First-principles data

When an isolated slab with 8 metal-atom layers built from bulk P42/nmc ZrO$_{2}$ in the (100) orientation (indexed on a 3.6 × 3.6 × 5.2 Å cell, with 1 HCl taken up on each face per 37 Å² cell) is calculated with r²SCAN+rVV10 (remark: not checked against measurements), the cation layer 1–2 spacing (surface layer = 1, avg. of both sides) is 1.468 Å, the cation layer 2–3 spacing (surface layer = 1, avg. of both sides) is 2.036 Å, the cation layer 3–4 spacing (surface layer = 1, avg. of both sides) is 1.659 Å and the cation layer 4–5 spacing (surface layer = 1, avg. of both sides) is 1.931 Å.
When Pmn21-HfO$_{2}$ (polar orthorhombic) as a freestanding (010) slab 8 cation layers thick (indexed on a 3.4 × 5.1 × 3.8 Å cell, bare) is calculated with r²SCAN+rVV10 (remark: not checked against measurements; it may have no barrier to the lower form; only metastable), the cation layer 1–2 spacing (surface layer = 1, avg. of both sides) is 2.458 Å, the cation layer 2–3 spacing (surface layer = 1, avg. of both sides) is 2.766 Å, the cation layer 3–4 spacing (surface layer = 1, avg. of both sides) is 2.441 Å and the cation layer 4–5 spacing (surface layer = 1, avg. of both sides) is 2.700 Å.
We ran r²SCAN+rVV10 on an isolated slab with 6 metal-atom layers built from bulk P42/nmc Hf$_{0.5}$Zr$_{0.5}$O$_{2}$ in the (001) orientation (indexed on a 3.6 × 3.6 × 5.2 Å cell, Hf and Zr in alternate planes, with 1 HCl taken up on each face per 26 Å² cell) (remark: not checked against measurements; the film left that phase as it relaxed, and what it became depends on the search) and found that its cation layer 1–2 spacing (surface layer = 1, avg. of both sides) is 2.624 Å, its cation layer 2–3 spacing (surface layer = 1, avg. of both sides) is 2.655 Å and its cation layer 3–4 spacing (surface layer = 1, avg. of both sides) is 2.640 Å.